Simulation summary

Al2PAs (space group Pmn21) (uniaxial strain ε = -1.2% along [010]) was studied in DD-r2SCANH, where its computed smallest valence-to-conduction band gap at the same k-point equals 2.487 eV. Within HISS, Au2GaPb2 (space group Cmc21) (uniaxial strain ε = -2.25% along [100]) is found to have a computed band gap of 0.0 eV. C16H20Te2 (space group P-1) was studied in rVV10 (remark: doubtful: two programs disagree under rVV10), where its average electron effective mass equals 2.22 m0. NbFe4Rh (space group F-43m) (spins up-up-down-down) was studied in SCAN+rVV10 (remark: doubtful), where its total energy with respect to the ferromagnetically initialised state equals 286.3 meV per Fe atom.